DFT results

DFT-PBE run on ilmenite-type LiTaO3 in R-3, rhombohedral finished: polycrystalline shear modulus in the Voigt-Reuss-Hill approximation = 31.24 GPa, E_VRH = 83.41 GPa, elastic modulus C11 = 219.5 GPa, elastic modulus C12 = 106.9 GPa, elastic modulus C13 = 16.41 GPa, elastic modulus C33 = 115.7 GPa [measured: LiTaO3 (R3c): Young's modulus = 200 GPa (approximate value); LiTaO3 (trigonal, R3c): shear modulus = 92.02 GPa (298 K, Hill average of single-crystal elastic constants)]
PET-OMat-S (machine-learned potential) run on Cs4Sb3AsP2 in Cm, monoclinic finished: polycrystalline shear modulus in the Voigt-Reuss-Hill approximation = 4.57 GPa, E_VRH = 11.73 GPa, highest Gamma-point phonon wavenumber of the calculated cell = 357.2 1/cm, mixing enthalpy with respect to Cm Cs4Sb3P3 and Cm Cs4Sb3As3 = 17.34 meV/atom, Hill-averaged Poisson ratio = 0.282, polycrystalline longitudinal sound velocity = 2.007 km/s
DFT-PBEsol run on YScGeSiO7 in P1, triclinic finished: polycrystalline shear modulus in the Voigt-Reuss-Hill approximation = 52.85 GPa, E_VRH = 140.3 GPa, highest Gamma-point phonon wavenumber of the calculated cell = 973.5 1/cm, mixing enthalpy with respect to Cm Sc2GeSiO7 and Cm Y2GeSiO7 = -3.209 meV/atom, Hill-averaged Poisson ratio = 0.328, polycrystalline longitudinal sound velocity = 7.039 km/s
MACE-MPA-0 (machine-learned potential) run on In2Ga4N3As3 in P3m1, trigonal finished: polycrystalline shear modulus in the Voigt-Reuss-Hill approximation = 28.26 GPa, E_VRH = 75.81 GPa, elastic modulus C11 = 109.2 GPa, elastic modulus C12 = 60.06 GPa, elastic modulus C13 = 58.71 GPa, elastic modulus C33 = 148.8 GPa
rigid-ion Morse (force field) run on SnGeSi6O16 in C2/m, monoclinic finished: polycrystalline shear modulus in the Voigt-Reuss-Hill approximation = 112.4 GPa, E_VRH = 298.1 GPa, highest Gamma-point phonon wavenumber of the calculated cell = 1007 1/cm, mixing enthalpy with respect to P2/m GeSi3O8 and P2/m SnSi3O8 = 4.107 meV/atom
PET-MAD-S 1.6 (machine-learned potential) run on WMo2Si6 in C222, orthorhombic finished: polycrystalline shear modulus in the Voigt-Reuss-Hill approximation = 139.2 GPa, E_VRH = 334.6 GPa, Hill-averaged Poisson ratio = 0.202, polycrystalline longitudinal sound velocity = 7.014 km/s, transverse wave speed cT in a polycrystalline solid = 4.288 km/s, Debye temperature derived from elastic moduli = 595.6 K
MACE-MPA-0 (machine-learned potential) run on Zr4TiN5 in R-3m, rhombohedral finished: polycrystalline shear modulus in the Voigt-Reuss-Hill approximation = 129.2 GPa, E_VRH = 331.3 GPa, elastic modulus C11 = 421.8 GPa, elastic modulus C12 = 159.7 GPa, elastic modulus C13 = 181.5 GPa, elastic modulus C33 = 395.9 GPa
PET-MAD-S 1.6 (machine-learned potential) run on Ga5N4As in Cm finished: polycrystalline shear modulus in the Voigt-Reuss-Hill approximation = 85.72 GPa, E_VRH = 215.8 GPa, highest Gamma-point phonon wavenumber of the calculated cell = 657.9 1/cm, Hill-averaged Poisson ratio = 0.259, HV (empirical estimate) = 12.94 GPa, polycrystalline longitudinal sound velocity = 6.583 km/s
SevenNet-0 (machine-learned potential) run on In2ScGaAl4O12 in P1, triclinic finished: polycrystalline shear modulus in the Voigt-Reuss-Hill approximation = 63.67 GPa, E_VRH = 166.6 GPa, highest Gamma-point phonon wavenumber of the calculated cell = 761.2 1/cm, mixing enthalpy with respect to Cm InGaAl2O6 and Cm InScAl2O6 = 3.848 meV/atom, Hill-averaged Poisson ratio = 0.308, polycrystalline longitudinal sound velocity = 7.057 km/s
MACE-MPA-0 (machine-learned potential) run on Hf3Zr2SnO2 in C2, monoclinic finished: polycrystalline shear modulus in the Voigt-Reuss-Hill approximation = 55.28 GPa, E_VRH = 146.7 GPa, highest Gamma-point phonon wavenumber of the calculated cell = 394.9 1/cm, Hill-averaged Poisson ratio = 0.327, polycrystalline longitudinal sound velocity = 4.610 km/s, transverse wave speed cT in a polycrystalline solid = 2.340 km/s
Stillinger-Weber (force field) run on Cd3ZnTeSe3 in Amm2, orthorhombic finished: polycrystalline shear modulus in the Voigt-Reuss-Hill approximation = 29.01 GPa, E_VRH = 73.97 GPa, highest Gamma-point phonon wavenumber of the calculated cell = 295.8 1/cm, mixing enthalpy with respect to Amm2 Cd3ZnTe4 and Amm2 Cd3ZnSe4 = -5.801 meV/atom, Hill-averaged Poisson ratio = 0.275, polycrystalline longitudinal sound velocity = 4.046 km/s
DFT-PBEsol run on GeSSe in Cc finished: polycrystalline shear modulus in the Voigt-Reuss-Hill approximation = 12.67 GPa, E_VRH = 31.25 GPa
PET-MAD-S 1.6 (machine-learned potential) run on Hf6ZrTiC2N6 in Pm, monoclinic finished: polycrystalline shear modulus in the Voigt-Reuss-Hill approximation = 149.2 GPa, E_VRH = 365.2 GPa, highest Gamma-point phonon wavenumber of the calculated cell = 644.0 1/cm, mixing enthalpy with respect to R3m Hf3ZrCN3 and R3m Hf3TiCN3 = 5.310 meV/atom
SevenNet-l3i5 (machine-learned potential) run on BaGaO2F in P4/mmm, tetragonal finished: polycrystalline shear modulus in the Voigt-Reuss-Hill approximation = 72.15 GPa, E_VRH = 180.2 GPa, elastic modulus C11 = 206.2 GPa, elastic modulus C12 = 109.6 GPa, elastic modulus C13 = 68.00 GPa, elastic modulus C33 = 183.4 GPa
PET-OMat-S (machine-learned potential) run on RuIrCo3 in Cm, monoclinic finished: polycrystalline shear modulus in the Voigt-Reuss-Hill approximation = 130.6 GPa, E_VRH = 304.8 GPa, Hill-averaged Poisson ratio = 0.166
MACE-MPA-0 (machine-learned potential) run on AlIn2Ga3Sb6 in P31m, trigonal finished: polycrystalline shear modulus in the Voigt-Reuss-Hill approximation = 22.97 GPa, E_VRH = 59.21 GPa, highest Gamma-point phonon wavenumber of the calculated cell = 295.4 1/cm, mixing enthalpy with respect to P3m1 InGaSb2 and P3m1 AlGaSb2 = -3.683 meV/atom, Hill-averaged Poisson ratio = 0.289, HV (empirical estimate) = 3.468 GPa
PET-OMAD-S (machine-learned potential) run on GeSi2C2Sn in I-4m2 finished: polycrystalline shear modulus in the Voigt-Reuss-Hill approximation = 70.81 GPa, E_VRH = 178.7 GPa, elastic modulus C11 = 204.0 GPa, elastic modulus C12 = 64.96 GPa, elastic modulus C13 = 94.01 GPa, elastic modulus C33 = 217.2 GPa
PET-OMAD-S (machine-learned potential) run on In3Ga2P5 in I-4m2, tetragonal finished: polycrystalline shear modulus in the Voigt-Reuss-Hill approximation = 34.19 GPa, E_VRH = 88.13 GPa, elastic modulus C11 = 123.6 GPa, elastic modulus C12 = 29.74 GPa, elastic modulus C13 = 54.18 GPa, elastic modulus C33 = 102.8 GPa
PET-OMAD-S (machine-learned potential) run on WGeSi in C2/m, monoclinic finished: polycrystalline shear modulus in the Voigt-Reuss-Hill approximation = 150.4 GPa, E_VRH = 360.4 GPa
PET-OMAD-S (machine-learned potential) run on K4Na4Si3GeAs8 in C2, monoclinic finished: polycrystalline shear modulus in the Voigt-Reuss-Hill approximation = 8.95 GPa, E_VRH = 23.81 GPa, highest Gamma-point phonon wavenumber of the calculated cell = 400.7 1/cm, mixing enthalpy with respect to Ima2 KNaGeAs2 and Ima2 KNaSiAs2 = 0.279 meV/atom, Hill-averaged Poisson ratio = 0.331, polycrystalline longitudinal sound velocity = 3.381 km/s
DFT (LDA) run on WOSe in P-6m2, hexagonal (remark: doubtful) finished: polycrystalline shear modulus in the Voigt-Reuss-Hill approximation = 30.67 GPa, E_VRH = 82.58 GPa, elastic modulus C11 = 275.7 GPa, elastic modulus C12 = 184.8 GPa, elastic modulus C13 = 27.00 GPa, elastic modulus C33 = 63.09 GPa
DFT-PBEsol run on Cd3SSeTe in P3m1 (remark: doubtful) finished: polycrystalline shear modulus in the Voigt-Reuss-Hill approximation = 9.93 GPa, E_VRH = 27.91 GPa, elastic modulus C11 = 62.12 GPa, elastic modulus C12 = 48.45 GPa, elastic modulus C13 = 36.41 GPa, elastic modulus C33 = 77.72 GPa
MACE-MPA-0 (machine-learned potential) run on FePdNi in Imm2, orthorhombic finished: polycrystalline shear modulus in the Voigt-Reuss-Hill approximation = 67.96 GPa, E_VRH = 180.1 GPa, Hill-averaged Poisson ratio = 0.325, polycrystalline longitudinal sound velocity = 5.288 km/s, transverse wave speed cT in a polycrystalline solid = 2.691 km/s, Debye temperature derived from elastic moduli = 381.5 K
DFT-PBEsol run on KRb5F6 in C2/m, monoclinic finished: polycrystalline shear modulus in the Voigt-Reuss-Hill approximation = 14.93 GPa, E_VRH = 38.31 GPa, highest Gamma-point phonon wavenumber of the calculated cell = 243.5 1/cm, mixing enthalpy with respect to Fm-3m KF and Fm-3m RbF = 3.207 meV/atom, Hill-averaged Poisson ratio = 0.283, polycrystalline longitudinal sound velocity = 3.635 km/s
MACE-MPA-0 (machine-learned potential) run on Ti2NbAl3 in P-3m1, trigonal finished: polycrystalline shear modulus in the Voigt-Reuss-Hill approximation = 42.92 GPa, E_VRH = 115.4 GPa, elastic modulus C11 = 198.2 GPa, elastic modulus C12 = 123.5 GPa, elastic modulus C13 = 43.40 GPa, elastic modulus C33 = 292.0 GPa
MACE-MPA-0 (machine-learned potential) run on ScInCd2Al2O8 in Pm, monoclinic finished: polycrystalline shear modulus in the Voigt-Reuss-Hill approximation = 41.48 GPa, E_VRH = 113.7 GPa, highest Gamma-point phonon wavenumber of the calculated cell = 657.3 1/cm, mixing enthalpy with respect to R3m ScCdAlO4 and R3m InCdAlO4 = 9.480 meV/atom, Hill-averaged Poisson ratio = 0.370, polycrystalline longitudinal sound velocity = 6.097 km/s
PET-MAD-S 1.6 (machine-learned potential) run on Pb2SnSSe2 in P3m1, trigonal (remark: doubtful: the cell is unstable against strain in DFT) finished: polycrystalline shear modulus in the Voigt-Reuss-Hill approximation = 23.68 GPa, E_VRH = 61.36 GPa, elastic modulus C11 = 80.18 GPa, elastic modulus C12 = 30.37 GPa, elastic modulus C13 = 39.82 GPa, elastic modulus C33 = 69.62 GPa
DFT-PBEsol run on KNa3H4 in Pm-3m, cubic finished: polycrystalline shear modulus in the Voigt-Reuss-Hill approximation = 16.41 GPa, E_VRH = 39.04 GPa, mixing enthalpy with respect to Fm-3m NaH and Fm-3m KH = 45.76 meV/atom, Hill-averaged Poisson ratio = 0.189, polycrystalline longitudinal sound velocity = 5.454 km/s, transverse wave speed cT in a polycrystalline solid = 3.376 km/s
DFT-PBE run on Ru2Sb2TeS in P21, monoclinic finished: polycrystalline shear modulus in the Voigt-Reuss-Hill approximation = 75.03 GPa, E_VRH = 185.5 GPa, Hill-averaged Poisson ratio = 0.236, polycrystalline longitudinal sound velocity = 5.192 km/s, transverse wave speed cT in a polycrystalline solid = 3.051 km/s
EAM (force field) run on Al4NiAg3 in R-3m, rhombohedral (remark: doubtful: it relaxed to a cell whose proportions differ from the given one's by over 8%) finished: polycrystalline shear modulus in the Voigt-Reuss-Hill approximation = 39.07 GPa, E_VRH = 105.9 GPa, elastic modulus C11 = 186.1 GPa, elastic modulus C12 = 96.61 GPa, elastic modulus C13 = 86.83 GPa, elastic modulus C33 = 183.1 GPa
PET-MAD-S 1.6 (machine-learned potential) run on Mg3Cd3S3Te2Se in P31m, trigonal finished: polycrystalline shear modulus in the Voigt-Reuss-Hill approximation = 16.16 GPa, E_VRH = 43.57 GPa, highest Gamma-point phonon wavenumber of the calculated cell = 340.1 1/cm, mixing enthalpy with respect to P3m1 MgCdSTe and P3m1 MgCdSSe = -0.871 meV/atom
PET-OMAD-S (machine-learned potential) run on Ga2Al3As4Sb in R3m finished: polycrystalline shear modulus in the Voigt-Reuss-Hill approximation = 33.17 GPa, E_VRH = 84.06 GPa, elastic modulus C11 = 108.0 GPa, elastic modulus C12 = 37.10 GPa, elastic modulus C13 = 31.91 GPa, elastic modulus C33 = 123.6 GPa